Computed values

Calculations on the initial uptake of MoO2Br2 with no inhibitor on amorphous WO3 with 4.1 OH per nm² (a model of tungsten's native oxide) versus amorphous SiO2 with 4.1 OH per nm² (precursor at 10 Pa) with transition-state theory on optB88-vdW//r2SCAN+rVV10 (no better than guessing on published processes) (remark: r2SCAN+rVV10 missed its lab check on sticking probabilities; first steps on ideal surfaces, not a film's selectivity; one patch of a glass that a learned potential made; the limits are for a further step that takes 1 s or no time; the slab has a lower form; this approach missed its lab check on selectivity) yield a lower limit of log10 of the uptake rate on oxidised W over that on SiO2 (250 °C) of -1.6, a lower limit of log10 of the uptake rate on oxidised W over that on SiO2 (400 °C) of -1.2, a lower limit of log10 of the uptake rate on oxidised W over that on SiO2 (550 °C) of -1.0, a upper limit of log10 of the uptake rate on oxidised W over that on SiO2 (250 °C) of 4.1, a upper limit of log10 of the uptake rate on oxidised W over that on SiO2 (400 °C) of 3.3 and a upper limit of log10 of the uptake rate on oxidised W over that on SiO2 (550 °C) of 2.7.